Simulation summary

- Co$_{2}$Ta (Fd-3m, No. 227): rVV10 (remark: without LO-TO splitting) highest Γ-point phonon frequency 364 cm⁻¹
- Ni2Co2PtAl5 (C2/m): PET-OMat-S (machine-learned potential) (remark: without LO-TO splitting) highest Γ-point phonon frequency 361 cm⁻¹
- BaPt2Sb2 (I4/mmm): SG4 (remark: without LO-TO splitting) highest Γ-point phonon frequency 169 cm⁻¹
- Ti10Mn8FeNi (I4/mmm): MACE-MPA-0 (machine-learned potential) (remark: without LO-TO splitting) highest Γ-point phonon frequency 297 cm⁻¹
- Na3VTe4 (I-43m): PET-OMAD-S (machine-learned potential) (remark: without LO-TO splitting) highest Γ-point phonon frequency 287 cm⁻¹
- BaSbS$_{2}$F (P2$_{1}$/c, No. 14): rVV10 (remark: without LO-TO splitting) highest Γ-point phonon frequency 371 cm⁻¹
- IrCo$_{3}$TaW (R3m, No. 160): HSE06 (remark: without LO-TO splitting) highest Γ-point phonon frequency 409 cm⁻¹
- Ca$_{3}$Al$_{2}$O$_{6}$ (C3A) (I4/mmm, No. 139): PBEsol (remark: without LO-TO splitting) highest Γ-point phonon frequency 760 cm⁻¹